Calculations on Ti6Zr3C2N (C2/m, no. 12) with vdW-DF3-opt2 (remark: doubtful: it includes the strain energy of another functional's geometry) yield an alloy formation enthalpy from the Cmmm parent compounds ZrTi2N and ZrTi2C of -2.953 meV atom⁻¹.